Q: What does r2SCAN give for CoFeIn (P3m1)?
A: The net moment is 1.28 μB/atom.

Task: estimate the PET-MAD-S 1.6 (machine-learned potential) result for CaRhCl6 (R-3) (+2.25% shear strain between [0001] and [11-20]).
Answer: energy relative to the unstrained cell 0.709 meV/atom and shear stress 0.407 GPa

Q: What does r2SCAN give for CaFS (C2/m)?
A: The energy of formation is -2.78 eV/atom.

Q: What does HSE06 give for In2Ge2O7 (P43212) (on the lattice of Y2Ge2O7)?
A: The calculated smallest direct gap is 3.021 eV.
In the lab, unstrained In2Ge2O7 (C2/m) shows a band gap of 4.43 eV.